First-principles data

Task: estimate the r²SCAN result for orthorhombic Ca4Fe6MoO16 (space group Fmm2).
Answer: magnetic moment 0.00 Bohr magnetons per atom

Task: estimate the WC result for trigonal Ru5Co (space group P-3m1).
Answer: magnetic moment 0.19 Bohr magnetons per atom

Q: What does PBE+D3(BJ) give for trigonal TaVS2Se2 (space group P3m1) (keeping the TaReS2Se2 lattice)?
A: The magnetic moment is 0.15 Bohr magnetons per atom.

Task: estimate the LDA result for FePtPdNi (space group P2/m).
Answer: magnetic moment 1.09 Bohr magnetons per atom

Task: estimate the AM05 result for trigonal MnCoSeTe (space group P3m1).
Answer: magnetic moment 0.83 Bohr magnetons per atom

Task: estimate the optB86b-vdW result for orthorhombic Fe3Co4Pd5 (space group Pmmm).
Answer: magnetic moment 1.46 Bohr magnetons per atom

Q: What does PW91 give for orthorhombic VTaO4 (space group Cmmm) (P = 10 GPa)?
A: The magnetic moment is 0.33 Bohr magnetons per atom.

Q: What does PBE+U give for orthorhombic BaFeV2O7 (space group Pmn2_1)?
A: The magnetic moment is 0.55 Bohr magnetons per atom.

Q: What does PBE+U give for orthorhombic TlCrF5 (space group Pmn2_1)?
A: The magnetic moment is 0.00 Bohr magnetons per atom.

Q: What does GGA-PBE give for Fe2CoNi (space group Pmmm) (+3% biaxial strain in the (100) plane, other dimensions held)?
A: The magnetic moment is 1.85 Bohr magnetons per atom.

Task: estimate the GGA-PBE result for tetragonal MnCo2Pd (space group P4mm).
Answer: magnetic moment 1.84 Bohr magnetons per atom

Q: What does LDA give for cubic VPtSi (space group F-43m)?
A: The magnetic moment is 0.31 Bohr magnetons per atom.